Simulation summary

(101)-oriented alpha-cristobalite SiO2 with 4.9 Q3 Si-OH surface sites per nm², band of the C-H stretch of CH bonded to two C and Ru (5 modes per cell) at the reacting site after the step O-H* + RuCpEt(CO)2 → O-Ru(C5H5)(CO)2* + C2H6, 1.6 nm² cell | rev-vdW-DF2 (remark: the product may have lower forms) | average bond length for the stretching mode: 1.089 Å